DFT results

reaction of HF with Si(OH)3–OSiH3 (model compound for SiO2) that cleaves the Si–O linkage in aqueous solution, 1 further explicit water, etchant at 1 mol/L, associative path by DLPNO-CCSD(T)/CBS//B3LYP-D4 plus ωB97M-V/SMD solvation (remark: this method missed its lab check; the change with temperature is unreliable) -> log10(k_Eyring/s⁻¹) per bond at 80 °C with 1 mol/L etchant -0.7
the aqueous cleavage of the Si-F bond of Si(SiH3)3-F (a cluster model of silicon after a halogen's etch) by OH⁻, 2 further explicit waters, etchant at 1 mol/L, associative path by PBE0-D3(BJ)/SMD//B3LYP-D4 (remark: this method missed its lab check; the change with temperature is unreliable; rough, as its top isn't a saddle) -> log10(k_Eyring/s⁻¹) per bond at 80 °C with 1 mol/L etchant 6.1
aqueous cleavage of the Si-Si bond of Si(SiH3)(CH3)(OH)-SiH3 (a cluster model of silicon with carbon) by water, extra explicit H2O: 3, medium: pure water, mechanism: direct with no adduct by DLPNO-CCSD(T)/CBS//B3LYP-D4 plus ωB97M-V/SMD solvation (remark: this method missed its lab check; the change with temperature is unreliable) -> log10(k_Eyring/s⁻¹) per bond at 80 °C in pure water -6.4, log10(k_Eyring/s⁻¹) per bond at 160 °C in pure water -4.4
oxidative attack of aqueous H2O2 on the Si–Ge bond of the Si(OSiH3)2(GeH3)-GeH3 cluster used to model SiGe below its native oxide, stepwise oxidative pathway, 1 M etchant, 3 added explicit waters by r2SCAN-D4/SMD//B3LYP-D4 (remark: this method missed its lab check; the change with temperature is unreliable; ωB97M-V's barriers for Ge and SiGe are far above those from measured etch rates) -> log10(k_Eyring/s⁻¹) per bond at 80 °C with 1 mol/L etchant 2.4
aqueous Ga-O scission with HF2⁻ as the etching species (GaF2(H2O)-OGa(OH)2(H2O) cluster for Ga2O3), 3 additional explicit water molecules, 1 M etchant, pathway in which the metal first binds the incoming group by PBE0-D3(BJ)/SMD//B3LYP-D4 (remark: this method missed its lab check; the change with temperature is unreliable; the metal has fewer neighbors than in many solids, so may react far more easily than its film; the metal may hold too few waters; ωB97M-V's barriers on metals are below measured ones; forms with a further bridge, which can be much lower, were left out) -> log10(k_Eyring/s⁻¹) per bond at 80 °C with 1 mol/L etchant 9.9
aqueous Si-O scission with HF2⁻ as the etching species (Si(OH)F2-OSiH3 cluster for SiO2), explicit solvation by 3 further H2O, 1 mol dm⁻³ etchant, by an associative mechanism by LC-ωPBE-D3(BJ)/SMD//B3LYP-D4 (remark: this method missed its lab check; the change with temperature is unreliable) -> log10(k_Eyring/s⁻¹) per bond at 80 °C with 1 mol/L etchant 5.8
aqueous Si-O scission with OH⁻ as the etching species (Si(OH)3-OSi(OH)3 cluster for SiO2), explicit solvation by 3 further H2O, 1 mol dm⁻³ etchant, by an associative mechanism by PBE0-D3(BJ)/SMD//B3LYP-D4 (remark: this method missed its lab check; the change with temperature is unreliable) -> log10(k_Eyring/s⁻¹) per bond at 80 °C with 1 mol/L etchant 5.1
the aqueous cleavage of the Si-O bond of SiF3-OAs(OH)2 (a cluster model of arsenic-doped oxide) by water (helped by H3PO4), 3 further explicit waters, etchant at 1 mol/L, associative path by PBE0-D3(BJ)/SMD//B3LYP-D4 (remark: this method missed its lab check; the change with temperature is unreliable) -> log10(k_Eyring/s⁻¹) per bond at 80 °C with 1 mol/L etchant 6.7, log10(k_Eyring/s⁻¹) per bond at 160 °C with 1 mol/L etchant 5.6
GeH(SiH3)(OH)-H + HF (Ge-H cleavage in water, SiGe cluster model), explicit solvation by 3 further H2O, 1 mol dm⁻³ etchant, by an associative mechanism by r2SCAN-D4/SMD//B3LYP-D4 (remark: this method missed its lab check; the change with temperature is unreliable; ωB97M-V's barriers for Ge and SiGe are far above those from measured etch rates) -> log10(k_Eyring/s⁻¹) per bond at 80 °C with 1 mol/L etchant -4.2
Si–O cleavage reaction Si(CH3)3–OSiH3 + HF2⁻ + NH4⁺ in water (cluster model of low-κ OSG), extra explicit H2O: 3, etchant: 1 mol/L, preassociated, pathway: direct, no adduct by ωB97M-V/C-PCM//B3LYP-D4 (remark: this method missed its lab check; the change with temperature is unreliable) -> log10 of the pseudo-first-order Eyring rate constant per bond in s⁻¹ at 80 °C and 1 mol/L preassociated etchant -1.4
rupture of the silicon–oxygen bond of the low-k organosilicate model compound Si(OSiH3)2(CH3)-OSiH3 by H2SO4 in an aqueous medium, 3 additional explicit water molecules, 1 M preassociated etchant, associative pathway by r2SCAN-D4/SMD//B3LYP-D4 (remark: this method missed its lab check; the change with temperature is unreliable) -> log10 of the pseudo-first-order Eyring rate constant per bond in s⁻¹ at 80 °C and 1 mol/L preassociated etchant -1.8, log10 of the pseudo-first-order Eyring rate constant per bond in s⁻¹ at 160 °C and 1 mol/L preassociated etchant -0.9
indium silicate wet-etch step in which aqueous OH⁻ cleaves the In–O bond of the model cluster [In(OH)3-OSi(OH)3]⁻, hydrolytic pathway, 1 M etchant, 3 added explicit waters by ωB97M-V/C-PCM//B3LYP-D4 (remark: this method missed its lab check; the change with temperature is unreliable; continuum solvation is poor at so high a charge; the metal has fewer neighbors than in many solids, so may react far more easily than its film; the metal may hold too few waters; ωB97M-V's barriers on metals are below measured ones; forms with a further bridge, which can be much lower, were left out) -> log10(k_Eyring/s⁻¹) per bond at 80 °C with 1 mol/L etchant 7.5
Si–O bond breaking by OH⁻(aq) in the SiF3-OB(OH)2 cluster model of borosilicate glass, explicit solvation by 3 further H2O, 1 mol dm⁻³ etchant, by an associative mechanism by PBE0-D3(BJ)/SMD//B3LYP-D4 (remark: this method missed its lab check; the change with temperature is unreliable) -> log10(k_Eyring/s⁻¹) per bond at 80 °C with 1 mol/L etchant 3.5
aqueous Ge(GeH3)2(OH)-SiH3 + F⁻ reaction (Ge–Si cleavage, SiGe cluster model), reactants plus 3 explicit H2O, etchant conc. 1 M, direct non-adduct route by PBE0-D3(BJ)/SMD//B3LYP-D4 (remark: this method missed its lab check; the change with temperature is unreliable; ωB97M-V's barriers for Ge and SiGe are far above those from measured etch rates) -> log10(k_Eyring/s⁻¹) per bond at 80 °C with 1 mol/L etchant -9.5
Si-O bond-breaking step in wet etching of SiO2 (modeled by the Si(OSiH3)F2-OSiH3 cluster) by liquid water, +3 explicit H2O, pure H2O, associative by ωB97M-V/C-PCM//B3LYP-D4 (remark: this method missed its lab check; the change with temperature is unreliable) -> log10(k_Eyring/s⁻¹) per bond at 80 °C in pure water 4.1, log10(k_Eyring/s⁻¹) per bond at 160 °C in pure water 3.9
the aqueous cleavage of the Ge-O bond of Ge(OH)3-OSiH3 (a cluster model of SiGe's oxide) by HO2⁻ (keeping its O-O bond), 3 further explicit waters, etchant at 1 mol/L, associative path by r2SCAN-D4/SMD//B3LYP-D4 (remark: this method missed its lab check; the change with temperature is unreliable) -> log10(k_Eyring/s⁻¹) per bond at 80 °C with 1 mol/L etchant 6.7
the aqueous cleavage of the Si-H bond of Si(OSiH3)(SiH3)(OH)-H (a cluster model of silicon with oxygen) by water, 3 further explicit waters, in pure water, associative path by DLPNO-CCSD(T)/CBS//B3LYP-D4 plus ωB97M-V/SMD solvation (remark: this method missed its lab check; the change with temperature is unreliable) -> log10(k_Eyring/s⁻¹) per bond at 80 °C in pure water -3.9, log10(k_Eyring/s⁻¹) per bond at 160 °C in pure water -2.4
Si–O bond cleavage in Si(OSiH3)F2-OSiH3 (a cluster model of SiO2) by HF together with H3O⁺ in aqueous solution, 3 additional explicit water molecules, 1 M preassociated etchant, associative pathway by LC-ωPBE-D3(BJ)/SMD//B3LYP-D4 (remark: this method missed its lab check; the change with temperature is unreliable) -> log10 of the pseudo-first-order Eyring rate constant per bond in s⁻¹ at 80 °C and 1 mol/L preassociated etchant 3.4
aqueous Si-Ge scission with HF2⁻ as the etching species (SiH3-GeH3 cluster for SiGe), explicit solvation by 3 further H2O, 1 mol dm⁻³ etchant, by an associative mechanism by ωB97M-V/C-PCM//B3LYP-D4 (remark: this method missed its lab check; the change with temperature is unreliable; ωB97M-V's barriers for Ge and SiGe are far above those from measured etch rates) -> log10(k_Eyring/s⁻¹) per bond at 80 °C with 1 mol/L etchant -0.5
the aqueous cleavage of the Si-Si bond of SiH(SiH3)2-SiH3 (a cluster model of silicon) by two HF, 3 further explicit waters, etchant at 1 mol/L, its parts already together, associative path by r2SCAN-D4/SMD//B3LYP-D4 (remark: this method missed its lab check; the change with temperature is unreliable) -> log10 of the pseudo-first-order Eyring rate constant per bond in s⁻¹ at 80 °C and 1 mol/L preassociated etchant -8.2
H2F3⁻ attack on the germanium model cluster GeH(GeH3)2-H in water with cleavage of the Ge–H bond, reactants plus 3 explicit H2O, etchant conc. 1 M, direct non-adduct route by r2SCAN-D4/SMD//B3LYP-D4 (remark: this method missed its lab check; the change with temperature is unreliable; ωB97M-V's barriers for Ge and SiGe are far above those from measured etch rates) -> log10(k_Eyring/s⁻¹) per bond at 80 °C with 1 mol/L etchant -6.7
aqueous cleavage of the Sn-O bond of Sn(OH)3-OIn(OH)2(H2O) (a cluster model of an oxide of In, Ga, Zn or Sn, such as IGZO or ITO) by oxalic acid, 3 additional explicit water molecules, 1 M etchant, pathway in which the metal first binds the incoming group by LC-ωPBE-D3(BJ)/SMD//B3LYP-D4 (remark: this method missed its lab check; the change with temperature is unreliable; the metal has fewer neighbors than in many solids, so may react far more easily than its film; the metal may hold too few waters; ωB97M-V's barriers on metals are below measured ones; forms with a further bridge, which can be much lower, were left out) -> log10(k_Eyring/s⁻¹) per bond at 80 °C with 1 mol/L etchant 2.4
aqueous cleavage of the Si-Si bond of Si(OSiH3)3-SiH3 (a cluster model of silicon under its native oxide) by F⁻, explicit solvation by 3 further H2O, 1 mol dm⁻³ etchant, by an associative mechanism by PBE0-D3(BJ)/SMD//B3LYP-D4 (remark: this method missed its lab check; the change with temperature is unreliable) -> log10(k_Eyring/s⁻¹) per bond at 80 °C with 1 mol/L etchant 0.6
aqueous Ge-O scission with OH⁻ as the etching species (GeCl3-OGeH3 cluster for GeO2), explicit solvation by 3 further H2O, 1 mol dm⁻³ etchant, by an associative mechanism by LC-ωPBE-D3(BJ)/SMD//B3LYP-D4 (remark: this method missed its lab check; the change with temperature is unreliable) -> log10(k_Eyring/s⁻¹) per bond at 80 °C with 1 mol/L etchant 3.9
reaction of H2SO4 with Ga(OH)2(H2O)–NHGa(OH)2(H2O) (model compound for GaN) that cleaves the Ga–N linkage in aqueous solution, pathway with the new ligand coordinating to the metal first, 3 additional explicit waters, preformed etchant complex at 1 mol/L by PBE0-D3(BJ)/SMD//B3LYP-D4 (remark: this method missed its lab check; the change with temperature is unreliable; the metal has fewer neighbors than in many solids, so may react far more easily than its film; the metal may hold too few waters; ωB97M-V's barriers on metals are below measured ones; forms with a further bridge, which can be much lower, were left out) -> log10 of the pseudo-first-order Eyring rate constant per bond in s⁻¹ at 80 °C and 1 mol/L preassociated etchant 3.0, log10 of the pseudo-first-order Eyring rate constant per bond in s⁻¹ at 160 °C and 1 mol/L preassociated etchant 5.0
neutral aqueous hydrolysis of Ge(OH)3-Cl at the Ge–Cl bond, +3 explicit H2O, pure H2O, associative by ωB97M-V/C-PCM//B3LYP-D4 (remark: this method missed its lab check; the change with temperature is unreliable) -> log10(k_Eyring/s⁻¹) per bond at 80 °C in pure water 7.3, log10(k_Eyring/s⁻¹) per bond at 160 °C in pure water 6.5
the aqueous oxidation of the Ge-Si bond of GeH(SiH3)(OH)-SiH3 (a cluster model of SiGe) by H2O2, 3 further explicit waters, etchant at 1 mol/L, multistep oxidation by PBE0-D3(BJ)/SMD//B3LYP-D4 (remark: this method missed its lab check; the change with temperature is unreliable; ωB97M-V's barriers for Ge and SiGe are far above those from measured etch rates) -> log10(k_Eyring/s⁻¹) per bond at 80 °C with 1 mol/L etchant -1.4
the aqueous cleavage of the Si-Si bond of Si(SiH3)(OH)2-SiH3 (a cluster model of silicon) by water (helped by NH3), 3 further explicit waters, etchant at 1 mol/L, associative path by LC-ωPBE-D3(BJ)/SMD//B3LYP-D4 (remark: this method missed its lab check; the change with temperature is unreliable) -> log10(k_Eyring/s⁻¹) per bond at 80 °C with 1 mol/L etchant 3.6
the aqueous cleavage of the Si-H bond of SiH(SiH3)2-H (a cluster model of silicon) by water, 2 further explicit waters, in pure water, direct path with no adduct by r2SCAN-D4/SMD//B3LYP-D4 (remark: this method missed its lab check; the change with temperature is unreliable) -> log10(k_Eyring/s⁻¹) per bond at 80 °C in pure water -6.3, log10(k_Eyring/s⁻¹) per bond at 160 °C in pure water -4.4
Si(CH3)(OH)2–OSiH3 + HF·H3O⁺ (aqueous Si–O cleavage, low-k OSG cluster model), 3 additional explicit water molecules, 1 M preassociated etchant, associative pathway by DLPNO-CCSD(T)/CBS//B3LYP-D4 plus ωB97M-V/SMD solvation (remark: this method missed its lab check; the change with temperature is unreliable) -> log10 of the pseudo-first-order Eyring rate constant per bond in s⁻¹ at 80 °C and 1 mol/L preassociated etchant 0.6
silicon–carbon bond cleavage by the F⁻ ion in water for SiC or SiCO modeled as the cluster Si(OH)3-CH2SiH3, explicit solvation by 2 further H2O, 1 mol dm⁻³ etchant, by an associative mechanism by r2SCAN-D4/SMD//B3LYP-D4 (remark: this method missed its lab check; the change with temperature is unreliable) -> log10(k_Eyring/s⁻¹) per bond at 80 °C with 1 mol/L etchant -4.4
silicon nitride wet-etch step in which aqueous F⁻ with NH4⁺ breaks the Si-N bond of the model cluster Si(OH)3-NHSiH3, 3 additional explicit water molecules, 1 M preassociated etchant, associative pathway by LC-ωPBE-D3(BJ)/SMD//B3LYP-D4 (remark: this method missed its lab check; the change with temperature is unreliable; ωB97M-V's Si-N barriers are far below those from measured etch rates) -> log10 of the pseudo-first-order Eyring rate constant per bond in s⁻¹ at 80 °C and 1 mol/L preassociated etchant 4.8